Simulation summary

According to r2SCAN meta-GGA, a free-standing 0.63 nm thick (100) film of Mo in Im-3m (4 atomic layers, with 10.1 N atoms/nm² adsorbed in an ordered layer on the top face) (remark: magnetic here, unlike the bulk, perhaps spuriously; functionals differ widely on its moments) has a largest atomic magnetic moment of 1.11 μB, a lowest atomic magnetic moment (negative if opposed to the largest) of -0.46 μB and a net sum of the atomic magnetic moments (per 5-atom cell) of 0.70 μB.
According to PBEsol on rescaled r2SCAN geometries, a freestanding 0.44-nm-diameter nanowire oriented along the [111] direction of Ir in No. 225 (7 atoms per repeat) (remark: another spin state competes) has a largest atomic magnetic moment of 1.41 μB, a lowest atomic magnetic moment (negative if opposed to the largest) of 0.41 μB and a net sum of the atomic magnetic moments (per 7-atom cell) of 7.34 μB.
At the PBEsol on rescaled r2SCAN geometries level, a freestanding 0.65-nm-diameter nanowire oriented along the [100] direction of CoSi in No. 198 (14 atoms per repeat, as Co7Si7) (remark: partly reconstructed from the ideal cut) shows a largest atomic magnetic moment of 1.17 μB, a lowest atomic magnetic moment (negative if opposed to the largest) of -0.02 μB and a net sum of the atomic magnetic moments (per 14-atom cell) of 3.31 μB.
According to RPBE on rescaled r2SCAN geometries, a free-standing 1.21 nm diameter [100] nanowire of Rh in Fm-3m (32 atoms per repeat) (remark: functionals differ widely on its moments) has a largest atomic magnetic moment of 0.00 μB.
According to r2SCAN meta-GGA, brittle cleavage along a (0001) sheet of Al solutes occupying Ru lattice sites in Ru in No. 194 (3.95 Al per nm² or 1 per 4 primitive cells of the plane, neutral cell, cut between atomic planes 2.13 Å apart) has a largest atomic magnetic moment (rigidly separated, far apart) of 0.52 μB.
According to r2SCAN meta-GGA, a freestanding 1.47-nm-diameter nanowire oriented along the [100] direction of RuAl in No. 221 (38 atoms per repeat, as Al19Ru19) (remark: magnetic here, unlike the bulk, perhaps spuriously; functionals differ widely on its moments) has a largest atomic magnetic moment of 1.24 μB, a lowest atomic magnetic moment (negative if opposed to the largest) of -0.25 μB and a net sum of the atomic magnetic moments (per 38-atom cell) of 5.56 μB.
According to DFT (PBEsol), cleavage through a sheet of Be on Co sites in the (0001) plane of Co in P63/mmc (4.78 Be per nm² or 1 per 4 primitive cells of the plane, neutral cell, cut between atomic planes 1.98 Å apart) has a largest atomic magnetic moment (at a rigid opening of 2.2 Å) of 1.76 μB and a largest atomic magnetic moment (rigidly separated, far apart) of 1.75 μB.
At the RPBE on rescaled r2SCAN geometries level, a free-standing 0.48 nm diameter [001] nanowire of Ni2Si in Pnma (12 atoms per repeat, as Ni8Si4) (remark: functionals differ widely on its moments; its moments gain little, and may vanish with more k-points) shows a largest atomic magnetic moment of 0.06 μB, a lowest atomic magnetic moment (negative if opposed to the largest) of -0.02 μB and a net sum of the atomic magnetic moments (per 12-atom cell) of 0.05 μB.